DFT results

When the vacancy-mediated jump of one Re solute atom into an adjacent vacant Ru site in ruthenium in No. 194 (2.64 Å jump with fractional vector 0.33, 0.67, 0.5) is calculated with RPBE + a wind-force scattering model (remark: the same calculation in r2SCAN missed its lab check; its sign is often wrong in transition metals), the electron-wind coefficient K, the wind's effective charge times the resistivity (negative if pushed along the electron flow) (current along the jump) is 183 μΩ cm.

When the vacancy-mediated Ag self-diffusion jump in silver in No. 225 (2.9 Å jump with fractional vector 0, 0.5, 0.5) is calculated with PBEsol + a wind-force scattering model (remark: the same calculation in r2SCAN missed its lab check), the electron-wind coefficient K, the wind's effective charge times the resistivity (negative if pushed along the electron flow) (current along the jump) is -54 μΩ cm.

We ran RPBE + a wind-force scattering model on the vacancy-mediated jump of one Sb solute atom into an adjacent vacant Nb site in niobium in No. 229 (2.86 Å jump with fractional vector 0.5, 0.5, 0.5) (remark: the same calculation in r2SCAN missed its lab check; its sign is often wrong in transition metals) and found that its electron-wind coefficient K, the wind's effective charge times the resistivity (negative if pushed along the electron flow) (current along the jump) is 96 μΩ cm.

We ran RPBE + a wind-force scattering model on the jump of one solute Ga atom into a neighboring Al vacancy in Al in Fm-3m (2.83 Å jump with fractional vector 0, 0.5, 0.5) (remark: the same calculation in r2SCAN missed its lab check) and found that its electron-wind coefficient K, the wind's effective charge times the resistivity (negative if pushed along the electron flow) (current along the jump) is -149 μΩ cm.

When the vacancy-mediated jump of one Hf solute atom into an adjacent vacant Ir site in iridium in No. 225 (2.72 Å jump with fractional vector 0, 0.5, 0.5) is calculated with PBEsol + a wind-force scattering model (remark: the same calculation in r2SCAN missed its lab check; its sign is often wrong in transition metals), the electron-wind coefficient K, the wind's effective charge times the resistivity (negative if pushed along the electron flow) (current along the jump) is 82 μΩ cm.

When the vacancy-mediated jump of one Fe solute atom into an adjacent vacant Mo site in molybdenum in No. 229 (2.73 Å jump with fractional vector 0.5, 0.5, 0.5) is calculated with PBEsol + a wind-force scattering model (remark: the same calculation in r2SCAN missed its lab check; the calculated sign isn't robust; its sign is often wrong in transition metals), the electron-wind coefficient K, the wind's effective charge times the resistivity (negative if pushed along the electron flow) (current along the jump) is -20 μΩ cm.